| Crystal | System | Theory | Remark | Result |
|---|---|---|---|---|
| gaseous aluminium trichloride dimer (Al2Cl6) | Al atom (bonded to 4 Cl; one of 2 alike), gas phase, single molecule | PBEsol ΔSCF on r2SCAN+rVV10 geometries | its lab check passed, but lacked some of these elements; its calibration, in a metal, may not carry over | core-level Al 2p3/2 binding energy (from the vacuum level, calibrated to one measured line) 82.31 eV |
| clean AlN(10-10) | surface Al atom (bonded to 3 N, and to Cl of the adsorbate; level with the adsorbate-free surface's top heavy atom; Al-N 1.84 to 1.94 Å, Al-adsorbate Cl 2.24 Å; one of 2 alike) beside intact adsorbed TiCl4, θ = 1.08 nm⁻² | r2SCAN ΔSCF on r2SCAN+rVV10 geometries | its lab check passed, but had no case like this; partly dissociated, with a bond stretched by over 18%; its calibration, in a metal, may not carry over | core-level Al 2p3/2 binding energy (from the vacuum level of the adsorbate-free surface, calibrated to one measured line) 78.76 eV |
| amorphous SiO2 with 4.1 F per nm² | Al atom (in C2H6Al; bonded to 2 C, and to O and F of the surface) of reacted AlMe3 (split into C2H6Al (on F and O) and CH3 (on Si)), coverage 0.69 per nm² | HSE06 ΔSCF on r2SCAN+rVV10 geometries | its lab check passed, but had no case like this; one small patch, and a learned potential made the glass; the surface is metastable, as it has a lower form; its calibration, in a metal, may not carry over; other products may be lower | core-level Al 2p3/2 binding energy (from the vacuum level of the adsorbate-free surface, calibrated to one measured line) 79.85 eV |
| bare RuAl(110) | Al atom (bonded to 2 C, and to 2 Ru of the surface) of intact adsorbed AlHMe2, coverage 1.00 per nm² | r2SCAN ΔSCF on r2SCAN+rVV10 geometries | its lab check passed, but had no case like this; partly dissociated, with a bond stretched by over 18%; its calibration, in a metal, may not carry over; at best metastable, as a reacted form is lower | core-level Al 2p3/2 binding energy (from the Fermi level, calibrated to one measured line) 71.80 eV |
| clean NiAl(110) | surface Al atom (bonded to 6 Ni and 3 Al, and to F of the adsorbate; 0.1 Å above the adsorbate-free surface's top heavy atom) beside reacted CF2 (split into CF (on Al and Ni) and F (on Al)), θ = 1.08 nm⁻² | RPBE ΔSCF on r2SCAN+rVV10 geometries | its lab check passed, but had no case like this; its calibration, in a metal, may not carry over; other products may be lower | core-level Al 2p3/2 binding energy (from the Fermi level, calibrated to one measured line) 72.93 eV |
| a-Al2O3 with OH coverage of 7.2 nm⁻² | surface Al atom (bonded to 5 O, and to F of the adsorbate; 1.8 Å below the adsorbate-free surface's top heavy atom) beside intact adsorbed SF4, θ = 0.90 nm⁻² | PBEsol ΔSCF on r2SCAN+rVV10 geometries | its lab check passed, but had no case like this; one small patch, and a learned potential made the glass; the surface is metastable, as it has a lower form; partly dissociated, with a bond stretched by over 18%; its calibration, in a metal, may not carry over; at best metastable, as a reacted form is lower | core-level Al 2p3/2 binding energy (from the vacuum level of the adsorbate-free surface, calibrated to one measured line) 79.73 eV |
| gaseous tris(acetylacetonato)aluminium (Al(acac)3) | Al atom (bonded to 6 O), gas phase, single molecule | RPBE ΔSCF on r2SCAN+rVV10 geometries | its lab check passed, but lacked some of these elements; its calibration, in a metal, may not carry over | core-level Al 2p3/2 binding energy (from the vacuum level, calibrated to one measured line) 79.08 eV |
| Si(100)-p(2×2) (clean, buckled dimers) | Al atom (in CH3Al; bonded to C, and to 3 Si of the surface) of reacted AlHMe2 (split into CH4Al (on Si) and CH3 (on Si)), θ = 0.85 nm⁻² | HSE06 ΔSCF on r2SCAN+rVV10 geometries | its lab check passed, but had no case like this; its calibration, in a metal, may not carry over; other products may be lower | core-level Al 2p3/2 binding energy (from the vacuum level of the adsorbate-free surface, calibrated to one measured line) 78.55 eV |
| bare Al(111) | surface Al atom (bonded to 9 Al, and to O of the adsorbate; level with the adsorbate-free surface's top heavy atom; one of 4 alike) beside reacted O2 (split into 2 × O (on Al)), coverage 0.91 per nm² | r2SCAN ΔSCF on r2SCAN+rVV10 geometries | its lab check passed, but had no case like this; other products may be lower | core-level Al 2p3/2 binding energy (from the Fermi level, calibrated to one measured line) 73.06 eV; core-level Al 2p3/2 binding-energy shift (relative to the substrate's own line) 0.41 eV; initial-state part of the Al 2p3/2 shift (relative to the substrate's own line) 0.31 eV; final-state (screening) part of the Al 2p3/2 shift (relative to the substrate's own line) 0.10 eV |
| a-HfO2 with OH coverage of 6.7 nm⁻² | Al atom (bonded to O and 2 C, and to O of the surface) of intact adsorbed AlMe2(OiPr), θ = 0.84 nm⁻² | r2SCAN ΔSCF on r2SCAN+rVV10 geometries | its lab check passed, but had no case like this; one small patch, and a learned potential made the glass; its calibration, in a metal, may not carry over | core-level Al 2p3/2 binding energy (from the vacuum level of the adsorbate-free surface, calibrated to one measured line) 77.43 eV |
| adsorbate-free Rh(111) | Al atom (in CH3AlCl; bonded to C and Cl, and to 3 Rh of the surface) of reacted AlMe2Cl (split into CH3AlCl (on Rh) and CH3 (on Rh)), θ = 1.01 nm⁻² | RPBE ΔSCF on r2SCAN+rVV10 geometries | its lab check passed, but had no case like this; its calibration, in a metal, may not carry over; other products may be lower | core-level Al 2p3/2 binding energy (from the Fermi level, calibrated to one measured line) 72.65 eV |
| InGaZnO4 (amorphous, bare surface) | Al atom (in CH3Al; bonded to C, and to 2 O of the surface) of the adsorbed product of the step AlMe2* → AlMe* + Me* (earlier: AlMe3 monomer dissociates at its bond to Me), θ = 0.86 nm⁻² | HSE06 ΔSCF on r2SCAN+rVV10 geometries | its lab check passed, but had no case like this; one small patch, and a learned potential made the glass; its calibration, in a metal, may not carry over; the product may have lower forms | core-level Al 2p3/2 binding energy (from the vacuum level of the adsorbate-free surface, calibrated to one measured line) 79.54 eV |
| hydroxylated (111)-oriented MgO slab with 13.1 bridged OH groups per nm² | Al atom (bonded to 2 C and Cl, and to O of the surface) of intact adsorbed AlMe2Cl, θ = 1.09 nm⁻² | HSE06 ΔSCF on r2SCAN+rVV10 geometries | its lab check passed, but had no case like this; its calibration, in a metal, may not carry over | core-level Al 2p3/2 binding energy (from the vacuum level of the adsorbate-free surface, calibrated to one measured line) 76.41 eV |
| adsorbate-free Cu(111) | Al atom (bonded to 3 Cl, and to 3 Cu of the surface) of intact adsorbed AlCl3, θ = 1.14 nm⁻² | PBEsol ΔSCF on r2SCAN+rVV10 geometries | its lab check passed, but had no case like this; its calibration, in a metal, may not carry over | core-level Al 2p3/2 binding energy (from the Fermi level, calibrated to one measured line) 73.77 eV |
| clean C54-TiSi2(001) | Al atom (bonded to 3 Cl, and to 2 Si and 2 Ti of the surface) of intact adsorbed AlCl3, θ = 0.64 nm⁻² | RPBE ΔSCF on r2SCAN+rVV10 geometries | its lab check passed, but had no case like this; the thin slab distorts; the surface is metastable, as it has a lower form; its calibration, in a metal, may not carry over; at best metastable, as a reacted form is lower; a bond of the surface opens | core-level Al 2p3/2 binding energy (from the Fermi level, calibrated to one measured line) 74.28 eV |